Simulation summary

rhombohedral TiSnPtS$_{6}$ (R3, #146)
functional: vdW-DF-C09
minimum optical phonon frequency ω$_{min}$ at the Γ point (imaginary modes negative): -41.49 cm^-1

tetragonal MgInZr$_{8}$Au$_{2}$ (I4/mmm, #139)
functional: HSE06
minimum optical phonon frequency ω$_{min}$ at the Γ point (imaginary modes negative): 39.19 cm^-1

PdTeSe (P21/c), +1.6% uniaxial strain along [010]
functional: r2SCAN+rVV10
minimum optical phonon frequency ω$_{min}$ at the Γ point (imaginary modes negative): 46.94 cm^-1

tetragonal Sr$_{2}$Ca$_{2}$Sb$_{2}$S (I4/mmm, #139), same cell size and shape as Sr$_{2}$Ca$_{2}$Bi$_{2}$S
functional: PBEsol
minimum optical phonon frequency ω$_{min}$ at the Γ point (imaginary modes negative): 43.91 cm^-1